Simulation summary

| compound | space group | case | functional | remark | energy of formation [eV] |
|---|---|---|---|---|---|
| Ta2WMoSe8 | P1 | neutral Mo-on-Se antisite (site 7 of 8), 24-atom cell, from the pure elements | MACE-MPA-0 (machine-learned potential) | doubtful: it includes the strain energy of another functional's geometry | 4.1 |
| Mo3S3I | R-3 | neutral vacancy on the iodine sublattice, 28-atom cell, from the pure elements | r2SCAN+SOC | doubtful: it includes the strain energy of another functional's geometry | 2.7 |
| MgCdSSe | Cm | neutral native cadmium interstitial, 36-atom cell, from the pure elements | DFT-HSE06 | - | 2.9 |
| hexagonal niobium diboride | - | neutral vacancy on the boron sublattice, 24-atom cell, Nb-rich | SCAN | doubtful: it includes the strain energy of another functional's geometry | -0.7 |
| IrAg8 | I4/mmm | neutral vacancy on the silver sublattice (next to 10 Ag and 2 Ir), 27-atom cell, Ir-rich | PET-MAD-S 1.6 (machine-learned potential) | - | 1.3 |
| Dion–Jacobson layered perovskite CsSr2Nb3O10 | - | neutral vacancy on the strontium sublattice, 32-atom cell, from the pure elements | DFT-r2SCAN | - | 10.0 |
| CaAg2 | Imma | neutral vacancy on the calcium sublattice, 24-atom cell, Ag-rich | optB88-vdW | doubtful: it includes the strain energy of another functional's geometry | 1.8 |
| TiSiC2 | P-4m2 | neutral Li interstitial, 32-atom cell, from the pure elements | MS-PBEl | doubtful: it includes the strain energy of another functional's geometry | 0.6 |
| Zr2PdSb3 | P-4m2 | neutral zirconium-on-antimony antisite defect (5-fold site), 24-atom cell, from the pure elements | DFT-PBEsol | - | 2.2 |
| ZrFe6P4 | P-6m2 | neutral vacancy on the iron sublattice (4-fold site), 33-atom cell, from the pure elements | MS0 | doubtful: it includes the strain energy of another functional's geometry | 1.2 |
| Ag5F6 | C2/m | neutral vacancy on the silver sublattice (site 1 of 3), 33-atom cell, Ag-rich | DFT-PBEsol | - | 0.4 |
| Sr2Pt4Ga3Sb | P-4m2 | neutral antimony-on-gallium antisite defect (4-fold site), 30-atom cell, from the pure elements | DFT-HSE06 | doubtful: it includes the strain energy of another functional's geometry | 0.6 |
| ZrInAl2 | I-4m2 | neutral vacancy on the aluminum sublattice (site 1 of 2), 36-atom cell, from the pure elements | DFT-r2SCAN | - | 2.1 |
| Ga5AlAs5Sb | Pm | neutral aluminum-on-gallium antisite defect (site 1 of 5), 24-atom cell, from the pure elements | DFT-PBEsol | - | -0.2 |
| Cd8S6SeTe | R3m | neutral vacancy on the cadmium sublattice (site 7 of 8), 48-atom cell, from the pure elements | SG4 | doubtful: it includes the strain energy of another functional's geometry | 3.6 |
| Ga2AlP3 | Cc | neutral aluminum-on-gallium antisite defect (site 1 of 2), 48-atom cell, from the pure elements | rSCAN | doubtful: it includes the strain energy of another functional's geometry | -0.5 |
| Cd2Zn3STe4 | Cm | neutral hydrogen in an interstitial position, 40-atom cell, from the pure elements | DFT-PBEsol | - | 0.8 |
| Cu3In2 | P-3m1 | neutral vacancy on the copper sublattice (11-fold site), 45-atom cell, Cu-rich | r2SCAN+D3(BJ)-ATM+SOC | - | 0.3 |
| ordered WS0.5Te1.5 | Pmn2_1 | neutral vacancy on the tungsten sublattice (next to 3 S and 3 Te), 24-atom cell, from the pure elements | r2SCAN+rVV10 | - | 3.5 |
| Pt5Cu | P4/mmm | neutral Cu vacancy, 24-atom cell, Pt-rich | MACE-MPA-0 (machine-learned potential) | - | 1.3 |
| manganese disulfide (MnS2) | - | neutral vacancy on the manganese sublattice in a sheet, 36-atom cell, Mn-rich | MACE-MPA-0 (machine-learned potential) | - | 4.5 |
| BaRuSbO6 | P312 | neutral hydrogen in an interstitial position, 27-atom cell, from the pure elements | DFT-PBEsol | - | -0.8 |
| Sc2Ni5Cu5 | Pmmm | neutral native scandium interstitial, 24-atom cell, from the pure elements | optPBE-vdW | doubtful: it includes the strain energy of another functional's geometry | 1.1 |
| ordered In0.875Al0.125As | Pmm2 | neutral arsenic-on-indium antisite defect (site 3 of 5), 32-atom cell, from the pure elements | MACE-MPA-0 (machine-learned potential) | - | 1.4 |
| Ca2Nb3O8 | C2/m | neutral Ca vacancy, 26-atom cell, from the pure elements | DFT-r2SCAN | doubtful: a missing or small moment may come from starting with too little spin, or none | 3.6 |
| perovskite strontium ferrate(IV) | - | neutral vacancy on the oxygen sublattice, 35-atom cell, from the pure elements | DFT-PBEsol | - | 1.9 |
| Bi3PS3 | P2_1/m | neutral bismuth-on-phosphorus antisite defect, 28-atom cell, from the pure elements | DFT (LDA) | doubtful: it includes the strain energy of another functional's geometry | 0.3 |
| ZrSeTe | - | neutral Te vacancy in a sheet, 36-atom cell, from the pure elements | DFT (LDA) | doubtful: it includes the strain energy of another functional's geometry | 2.0 |
| MgZn3S3Te | Pm | neutral vacancy on the sulfur sublattice (site 3 of 3), 32-atom cell, from the pure elements | PET-OMat-S (machine-learned potential) | - | 3.5 |
| Zr4IrGa | P4/mcc | neutral zirconium-on-gallium antisite defect, 24-atom cell, from the pure elements | PET-MAD-S 1.6 (machine-learned potential) | - | 2.4 |
| Au3Cu5 | Cmmm | neutral vacancy on the copper sublattice (site 1 of 3), 32-atom cell, Cu-rich | DFT-PBEsol | - | 1.0 |
| SrNiSi2 | R3m | neutral vacancy on the strontium sublattice, 32-atom cell, from the pure elements | PET-MAD-S 1.6 (machine-learned potential) | - | 2.5 |